{"compound": "C_O with added H near the a-Al2O3/a-InGaZnO4 interface", "system": "2.8 Å from interface 1 on the amorphous InGaZnO4 side", "method": "HSE06", "remark": "one site in one model; a metastable level; the glass itself may hold the carrier; includes a wider rearrangement of the stack; an unsure charge correction; its depth differs with its charge; this method missed its lab check", "E_t − E_v (+4/+3), a-InGaZnO4 [eV]": 1.86}
{"compound": "Si vacancy decorated with 2 H near the a-SiO2/a-InGaZnO4 heterointerface", "system": "1.8 Å from interface 1 on the amorphous SiO2 side", "method": "r²SCAN", "remark": "one site in one model; includes a wider rearrangement of the stack; an unsure charge correction; the same calculation in HSE06 missed its lab check", "E_t − E_v (0/-2), a-InGaZnO4 [eV]": 0.92}
{"compound": "interstitial O near the interface of amorphous HfO2 on amorphous InGaZnO4", "system": "1.1 Å into the amorphous InGaZnO4 from interface 1, bonded to 1 Hf + 1 O + 1 Zn at charge +2, bonded to 2 In + 1 Zn at charge -2", "method": "TASK", "remark": "one site in one model; a metastable level in HSE06; the glass itself may hold the carrier; includes a wider rearrangement of the stack; the defect moves or rebonds away from this site; the same calculation in HSE06 missed its lab check", "E_t − E_v (+1/0), a-InGaZnO4 [eV]": 0.05}